WC predicts that a sheet of MoReS4 (+3% biaxial strain in its plane) has a workfunction of 4.41 eV.
PBE predicts that a 2D sheet of Hf3VSe8 (ε_biax = +1.6% in plane) (remark: doubtful) has a workfunction of 5.26 eV.
LDA gives a sheet of V2S3Se (remark: doubtful) a workfunction of 5.40 eV.
PBE gives a sheet of TeMoO6 a workfunction of 8.02 eV.